Formula, Symmetry, System, Method, Surface formation energy [J/m^2]
TiAl3-type Pd3In(213) slab, -, -, DFT-r2SCAN, 1.48
PbMg3Ga8Sn4N16(100) slab, I-4m2, -, DFT-r2SCAN, 1.20
HfNi4Au(211) slab, F-43m, treated as non-magnetic, DFT-r2SCAN, 2.43
Y3PtAg2(10-10) slab, P-3m1, -, DFT-r2SCAN, 1.11